Computed values

r²SCAN+rVV10 run on ReIn₂₄As₇Se₂₄ (space group P1) (remark: the magnetic order is undecided) finished: magnetic moment = 0.0 μ_B/atom
r²SCAN run on Al₄ZnNi₂La (space group Immm) finished: magnetic moment = 0.0 μ_B/atom